| crystal | system | method | remark | isotropic ¹¹B hyperfine coupling a [MHz] | axial ¹¹B hyperfine coupling b (A∥ = a + 2b) [MHz] | quadrupole coupling eQVzz/h of ¹¹B [MHz] | net spin on the atom (in its Voronoi cell) [electrons] |
|---|---|---|---|---|---|---|---|
| c-BN | C–Mg defect pair (CN–MgB), charge +1, spin 1/2, about C1 symmetry, nucleus: B with 4 N at 1.53 to 1.56 Å, 1.53 Å from the atom with the most spin, mean of 2 alike | DD-PBE0 on HSE06 geometries | probably depends on the cell's size | -15.1 | 1.71 | -0.30 | -0.003 |